compound; symmetry; system; functional; maximum phase-matched effective nonlinear coefficient at 1064 nm [pm/V]; phase-matched figure of merit d_eff²/n³ at 1064 nm [pm²/V²]; Kurtz–Perry effective NLO coefficient dKP at a fundamental wavelength of 1064 nm [pm/V]; maximum SHG coefficient d for parallel pump and harmonic polarizations at 1064 nm [pm/V]
cubic BeCs2O4Ti; F-43m, cubic; wavelength: 1064; at 1064 nm, r2SCAN carried to HSE06's gap by Miller's rule; 0.00; 0.00; 3.00; 4.10